According to r²SCAN+rVV10, tetragonal (P42/nmc) Hf0.5Zr0.5O2 with uncompensated O vacancies on 1.56% of the O sites (-2% biaxial strain relative to the polar phase's (111) plane, lowest-energy orientation for this phase, one Hf16Zr16O63 SQS cell) (remark: the tetragonal cell is distorted, and is tetragonal only on average) has an average effective coordination number of Hf of 6.3, a mean bond distance of Hf to its bonded neighbours of 2.121 Å, an average effective coordination number of Zr of 6.1, a mean bond distance of Zr to its bonded neighbours of 2.132 Å, an average effective coordination number of O of 3.2 and a mean bond distance of O to its bonded neighbours of 2.129 Å.